Simulation summary

Ta-Ni-Ga compound Ta₃Ni₂Ga (Fd3̄m)
functional: r2SCAN
mass per unit volume: 13.71 g/cm^3
energy relative to the most stable decomposition products: 80 meV per atom
atomization energy per atom: 6.25 eV atom⁻¹
N(EF): 0.82 per eV per atom

HgTeO₂F₂ (100) surface (Cmcm)
functional: r2SCAN
surface formation energy: 0.19 J/m2

BeGe₂P₂ (Pnna)
functional: r2SCAN+rVV10
magnetic moment: 0.00 μB/atom

Sr2CrTiO6 (Fm-3m)
functional: r2SCANh
r²SCANh bandgap Eg: 0.97 eV
Eg,dir − Eg (r2SCANh): 0.00 eV

nickel hafnium oxide (Ni₃HfO₅) (Pc)
functional: r2SCAN+U
formation energy from the elements: -2.08 eV atom⁻¹

tungsten manganese cobalt boride (W₃MnCo₄B₄) (Pm), (201) surface
functional: r2SCAN
surface formation energy: 3.45 J/m2

Ca-Sn compound Ca₂Sn (P4/nmm)
functional: r2SCAN
magnetic moment: 0.00 μB/atom

scandium iridium beryllium boride (Sc₂Ir₅BeB₂) (P4/mbm)
functional: r2SCAN
magnetic moment: 0.00 μB/atom